Simulation summary

La2MgPdO6 (R-3) by r2SCAN+rVV10 => ρ 6.91 g cm⁻³, energy above the lowest-energy combination of other phases -87 meV per atom, cohesive energy 5.95 eV/atom
KAg(IO₃)₂ (P1̄) by r²SCAN => ρ 3.96 g cm⁻³, cohesive energy 2.93 eV/atom
MnThI₆ (R3̄) by r2SCAN+rVV10 => ρ 5.49 g cm⁻³, energy above the lowest-energy combination of other phases 61 meV per atom, cohesive energy 3.44 eV/atom
YAgSe2 (P212121) by r²SCAN => ρ 5.91 g cm⁻³, energy above the lowest-energy combination of other phases 10 meV per atom, cohesive energy 4.44 eV/atom; vs measured: density 5.79 g/cm³ (orthorhombic, AgErSe2 type, X-ray density)
NiPd₃Zn (Cmmm) by r²SCAN => ρ 10.65 g cm⁻³, energy above the lowest-energy combination of other phases 64 meV per atom, cohesive energy 3.91 eV/atom, density of states at the Fermi energy 0.60 per eV per atom
Lu₂Mn₆O₉ (Cmcm) by r2SCAN+U => ρ 6.88 g cm⁻³
Heusler Fe2MnAl (Fm-3m) by GGA-PBE => ρ 7.06 g cm⁻³, energy above the lowest-energy combination of other phases -4 meV per atom, cohesive energy 4.48 eV/atom
Ca₂Al₂SiO₇ (P2₁) by r²SCAN => ρ 3.06 g cm⁻³, energy above the lowest-energy combination of other phases -1 meV per atom, cohesive energy 6.31 eV/atom; vs measured: Ca2Al2SiO7 (gehlenite, P-421m): density 3.04 g/cm³ (from specific gravity)